First-principles data

* In4N3P in I-42m: SCAN (remark: doubtful: it includes the strain energy of another functional's geometry) formation energy -0.05 eV/atom
* Ba2CoO3 in Immm: DFT-PBEsol formation energy -2.08 eV/atom
* Sr2GeO4 in P2_1/m: DFT-HSE06 formation energy -2.51 eV/atom
* VN in P-62m: DFT-PBEsol formation energy -1.19 eV/atom; vs measured: VN (face centred cubic, Fm-3m): formation enthalpy = -218 kJ/mol
* Ag2Si in P4/nmm: LAK formation energy 0.46 eV/atom
* WMo2Al in P4_2/mmc: PET-OMAD-S (machine-learned potential) formation energy -0.17 eV/atom
* Sc4Ni3PtSb4 in P-43m: DFT-r2SCAN formation energy -1.06 eV/atom
* SrMnF6 in R-3m: r²SCAN+rVV10 formation energy -3.39 eV/atom